TaZr$_{4}$C$_{4}$ (space group I4/m) / r2SCAN meta-GGA / ΔH$_{f}$: -0.86 eV/atom